Simulation summary

Q: What does r²SCAN+rVV10 give for one K atom on substrate-free monolayer 1H-WS2 with an isolated O_S point defect in the top S sublayer (at the transition state for passing through)?
A: The minimum K–S distance is 2.56 Å and the ΔE_def(sheet) is 8.43 eV.

Q: What does DD-PBE0 on HSE06 geometries give for the Si_Hf–O_i center in monoclinic HfO2 (charge -1, spin 1/2, about C1 symmetry, nucleus: Hf with 7 O at 2.04 to 2.27 Å, 2.14 Å from the atom with the most spin) (remark: this charge is never the stable one)?
A: The atomic spin population (Voronoi partitioning) is -0.007 electrons.

Task: estimate the r²SCAN result for an O atom (bonded to 2 In and 1 Zn; 3.58 Å from the defect) at interstitial H (charge +1; as a hydroxyl; nearest metals Zn at 2.4 Å, In at 2.7 Å, In at 2.7 Å, In at 2.7 Å and Ga at 3.4 Å) in amorphous In-Ga-Zn oxide (In:Ga:Zn = 3:1:2) (remark: such values missed their lab check; a learned potential made the glass).
Answer: nuclear quadrupole coupling constant C_Q of ¹⁷O 3.31 MHz and electric field gradient asymmetry parameter 0.63

Task: estimate the DD-PBE0 result for an interstitial H2O (molecular or as 2 OH) in low-density amorphous InGaZnO4 (ρ = 5.24 g/cm³) (at a site beside a void where it rests at charge 0 as two hydroxyls, with O bonded to Zn at 1.99 Å, Zn at 2.04 Å, In at 2.25 Å, and O bonded to Zn at 2.02 Å, In at 2.18 Å) (remark: a learned potential made the glass; not checked against measurements, and a related check on crystals missed; one site in one model).
Answer: energy of two hydroxyls relative to the intact molecule -0.09 eV

Task: estimate the PBE0-D3(BJ)//ωB97X-D3(BJ) result for gaseous Bi(OMe) (name: methoxobismuth) (remark: the singlet is spin-contaminated, so the true gap is probably about twice this).
Answer: E(singlet) − E(triplet) 0.29 eV

Task: estimate the HSE06 (relaxed in HSE06) result for interstitial H in amorphous In-Zn oxide (In:Zn = 1:5) (remark: a learned potential made the glass; probably too shallow; leaves out levels buried in the valence band).
Answer: standard deviation across sites of the occupied Kohn–Sham hydrogen level, in the -1 charge state 0.21 eV

Q: What does HSE give for Na_i migration in Cu2O in Pn-3m (path: the lowest for long-range travel, charge +1) (remark: not checked against measurements)?
A: The ΔP_min, lowest principal value of the transition-state elastic dipole tensor less the orientational average of the ground-state one (P > 0 for expansion) is -0.3 eV, the intermediate principal value of the saddle-point elastic dipole tensor relative to the orientation-averaged ground state (positive = expansive) is 0.0 eV and the max. principal value of the migration dipole tensor, transition state minus orientational average of the ground state (> 0 for expansion) is 3.5 eV.

Q: What does r²SCAN give for a Zn atom (bonded to 4 O; 3.86 Å from the defect) at interstitial H (charge -1; as a hydroxyl; nearest metals In at 2.5 Å, Zn at 2.7 Å, Zn at 2.7 Å, Zn at 2.7 Å and Zn at 2.7 Å) in amorphous oxide with a metal composition of In:Ga:Zn = 1:1:4 (remark: not checked against measurements; a learned potential made the glass; metals trap two of the electrons, and in HSE06 such forms are almost never as stable as charge +1; includes a lasting rearrangement of the glass; without the cell's charged background, about 0.2 eV higher per unit of positive charge; with the core hole its sign may differ)?
A: The initial-state zinc 1s core-electron binding energy minus its mean value in the film without defects is 0.68 eV and the defect-induced initial-state shift in the Zn 1s binding energy of the same atom is 0.15 eV.

Q: What does r²SCAN give for an O atom (bonded to 2 In and 2 Zn; 3.80 Å from the defect) at an O vacancy holding one H (charge +1; as H on metal; the missing O was bonded to 2 In and 1 Zn; nearest metals Zn at 1.9 Å, In at 1.9 Å, In at 2.1 Å, Zn at 3.4 Å and Zn at 3.5 Å) in In-Zn-O in the amorphous phase (In:Zn at. ratio 1:1) (remark: not checked against measurements; a learned potential made the glass; without the cell's charged background, about 0.2 eV higher per unit of positive charge; with the core hole its sign may differ)?
A: The initial-state oxygen 1s core-electron binding energy minus its mean value in the film without defects is 0.14 eV and the defect-induced initial-state shift in the O 1s binding energy of the same atom is 0.00 eV.

Task: estimate the r²SCAN+rVV10 result for Pca2₁ ZrO2 with In on 12.5% and Nb on 12.5% of the cation sites (stress-free, one quasi-random Zr24In4Nb4O64 cell) (remark: not checked against measurements).
Answer: BH 184 GPa and G_VRH 100 GPa

Q: What does r²SCAN+rVV10 give for the ligand transfer F* + Hhfac → hfac* + HF, which hands hfac to a top Zn atom (originally bonded to 4 F and 1 O) on fluorinated wurtzite ZnO(10-10), with 11.9 F per nm² (1.34 nm² cell) (remark: the surface is metastable, as it has a lower form)?
A: The r(O–Zn) for the newly formed bond, product is 2.08 Å.

Q: What does HSE give for the point defect Li_i in diamond-cubic Ge (in its lowest form at each charge)?
A: The principal value of the isotropic elastic dipole tensor, P, for q = +1 and EF = E_VBM (positive = expansive) is 3.8 eV.

Q: What does harmonic transition-state theory on optB88-vdW//rev-vdW-DF2 give for the reaction AlH(CH3)2F* + IrF5* → Al(CH3)2F* + IrHF5* on Al/Ir-terminated IrAl(110) (remark: the same calculation in rev-vdW-DF2 missed its lab check on barriers; a bond is so stretched that an adsorbate may be little more than its pieces; only an estimate, as no saddle converged)?
A: The log10 of the forward reaction rate per site in s⁻¹ at unit coverages and 200 °C is 3.4, the log10 of the forward reaction rate per site in s⁻¹ at unit coverages and 300 °C is 5.1 and the log10 of the forward reaction rate per site in s⁻¹ at unit coverages and 400 °C is 6.3.

Task: estimate the harmonic transition-state theory on RPBE//rev-vdW-DF2 result for the elementary step CHCHCHCHC(CH)O* + * → CHCHCHCHC(C)O* + H* on Ir(211).
Answer: log10 kf(200 °C) in s⁻¹ 3.8, log10 kf(300 °C) in s⁻¹ 5.5, log10 kf(400 °C) in s⁻¹ 6.7 and log10 of the reverse rate coefficient in s⁻¹ per surface site at 300 °C, for unit coverages of the reacting species 0.5

Task: estimate the PBE0-D3(BJ)//ωB97X-D3(BJ) result for the polar dissociation of an isolated TaCl2(OH) molecule to TaCl(OH)⁺ and Cl⁻ by electron impact (remark: not checked against measurements; a ground state's spin is unsure).
Answer: 0 K thermochemical threshold energy 8.57 eV

Q: What does rev-vdW-DF2//r²SCAN+rVV10 give for Mo(CO)6 adsorbed on bare Mo(110) surface (1.12 nm² cell) (remark: this method missed its lab check on desorption; the adsorbed molecule has a nearly broken bond)?
A: The ΔE_ads for the molecularly adsorbed state (negative = stable) is -4.77 eV.